Calculated properties

At the r²SCAN+rVV10 level, initially bare Ni(111), after adsorbing 4.8 S per nm² (0.62 nm² cell) (remark: from a provisional projection) shows a mean sulfur–nickel ICOHP for added sulfur bound to 3 nickel atoms in a face-centered cubic hollow site of -2.85 eV and a mean sulfur–nickel bond order from ICOBI for added sulfur bound to 3 nickel atoms in a face-centered cubic hollow site of 0.46.
According to r²SCAN+rVV10, NiAl(110) slab, initially bare, with S surface coverage of 8.7 atoms per square nanometre (lateral cell area of 0.92 nm²) (remark: a rebuilt layer, which a real surface needn't reach; from a provisional projection) has a mean S-Ni ICOHP (added S bonded to 2 Al and 2 Ni) of -1.48 eV, a mean S-Ni bond order ICOBI (added S bonded to 2 Al and 2 Ni) of 0.24, a mean S-Al ICOHP (added S bonded to 2 Al and 2 Ni) of -4.49 eV and a mean S-Al bond order ICOBI (added S bonded to 2 Al and 2 Ni) of 0.60.